Simulation summary

Q: What does r2SCAN+rVV10 give for monoclinic C12H8N4Nd2O14 (C2/c, no. 15)?
A: The C11 is 36.4 GPa, the C12 is 17.7 GPa, the C13 is 14.0 GPa, the C22 is 84.0 GPa, the C23 is 13.7 GPa and the C33 is 74.3 GPa.